Calculated properties

formula & symmetry & method & remark & V/N [Å^3/atom] \\
\hline
Al$_{4}$InAs$_{2}$Sb$_{3}$ & Cm, no. 8 & PET-MAD-S 1.6+D3(BJ) (machine-learned potential) & - & 27 \\
Pb10Mg2Te5Se6S & I4mm & r²SCAN & - & 30 \\
Ta-Ti-Fe compound Ta$_{5}$TiFe$_{2}$ & P$\bar{4}$m2, no. 115 & HSE06 & - & 16 \\
calcium zinc copper germanide (Ca$_{2}$ZnCu$_{11}$Ge$_{4}$) & I4/mmm, no. 139 & PET-OMat-S (machine-learned potential) & - & 15 \\
silver metaborate & C2/c, no. 15 & r²SCAN & - & 12 \\
Hf3TiO8 & Immm & SevenNet-l3i5 (machine-learned potential) & - & 12 \\
Mg-Sc-Rh-Pd compound MgScRhPd & F$\bar{4}$3m, no. 216 & r2SCAN+SOC & - & 16 \\
Ba$_{3}$Sr$_{3}$SnGeO$_{2}$ & R$\bar{3}$m, no. 166 & LAK & - & 30 \\
Ba$_{2}$La$_{2}$SbAs & Cmcm, no. 63 & GGA-PBEsol & doubtful: it relaxed to a cell whose proportions differ from the given one's by over 8% & 34 \\
TaCu5 & P4/mmm & r²SCAN & - & 13 \\
Pt-Pd-Ga compound Pt$_{6}$Pd$_{5}$Ga & Immm, no. 71 & r²SCAN & - & 15 \\
Ca-In-Bi compound CaIn$_{2}$Bi$_{2}$ & P6$_{3}$/mmc, no. 194 & GGA-PBEsol & - & 34 \\